Simulation summary

[mBJ] BaB2ZrO6 (R-3): calculated smallest direct gap = 5.465 eV
[HSE06] TiRhAs (F-43m), +2% [111] uniaxial strain: calculated smallest direct gap = 2.391 eV, energy relative to the unstrained cell = 3.974 meV/atom, uniaxial stress, positive in tension = 4.185 GPa
[HISS] GeBi2SeTe3 (R3m), (11-20) plane strained biaxially by +3.6%, remaining dimensions unchanged: calculated smallest direct gap = 0.364 eV
[WC] Ba2ReH7 (Cm), (001) plane strained biaxially by +1.6%, remaining dimensions unchanged: calculated smallest direct gap = 1.535 eV
[WC] MgGa4O7 (C2/c), pressure: 1.5 GPa: calculated smallest direct gap = 2.689 eV
[PBE0] CdHfO3 (R-3): calculated smallest direct gap = 5.508 eV
[PBEsol+D3(BJ)] Ba2SSe (R-3m): calculated smallest direct gap = 1.929 eV
[DD-RSH-CAM] BI3 (P6_3/m), pressure: 2 GPa: calculated smallest direct gap = 4.337 eV
[mBEEF] LiSnN (P6_3mc): calculated smallest direct gap = 2.003 eV
[rev-vdW-DF2] NaHSe (Amm2): calculated smallest direct gap = 1.985 eV
[PBEsol] Cs2Rb2BeAsP (R3m): calculated smallest direct gap = 1.087 eV
[r2SCAN+D4] AlSbO4 (P3_121), lattice fixed to that of AlAsO4: calculated smallest direct gap = 3.390 eV